Within r²SCAN+rVV10, TaOCl3 in Immm, no. 71 (remark: without LO-TO splitting) is found to have a highest zone-center phonon of 479 cm-1.
Within r²SCAN, Li2CN2 in R-3m, no. 166 is found to have a density of 1.70 g/cm³, an energy above competing phases of 8 meV/atom and a cohesive energy of 4.83 eV/atom. In the lab, Li2CN2 (tetragonal, I4/mmm) shows a density of 1.51 g/cm³.
Within HSE, BaMg2Sb2 in P-3m1 is found to have a computed band gap of 1.36 eV.
TiFeSb in F-43m was studied in r²SCAN, where its spin polarisation of the current, negative for the minority spin equals -92 %, its lowest plasma frequency of any direction equals 3.17 eV, its highest plasma frequency of any direction equals 3.17 eV, its resistivity times mean free path equals 20.8 10⁻¹⁶ Ω m², its resistivity times mean free path, along the best axis equals 20.8 10⁻¹⁶ Ω m² and its resistivity times mean free path, along the worst axis equals 20.8 10⁻¹⁶ Ω m².
Sc3InO in Pm-3m was studied in PBEsol, Reuss's bound at 300 K, where its Reuss bulk modulus at 300 K by PBEsol equals 102 GPa.
BiBa2 in I4/mmm, no. 139 was studied in GGA-PBEsol, where its logarithmic mean energy of the phonons that couple equals 5.6 meV, its London penetration depth without defects equals 122 nm, its coherence length without defects equals 630 nm and its product of λ and the phonons' mean square energy equals 20 meV².
Within r²SCAN, huntite-type SmAl3B4O12 is found to have a density of 4.25 g/cm³ and an energy above competing phases of -16 meV/atom.
Within r²SCAN, Cr3Si-type PbZr3 is found to have a volume of 22.9 Å³/atom.